Computed values

According to BEEF-vdW, Dy2CoCrO6 in P21/c (remark: 4f levels left out) has a theoretical band-gap energy of 0.07 eV.